Calculated properties

| formula | symmetry | system | method | ΔE vs. I4mm order [meV per atom] |
|---|---|---|---|---|
| Rb2I3BrF2 | Cmcm | Amm2 order with 50% unlike pairs | DFT-HSE06 | -2.422 |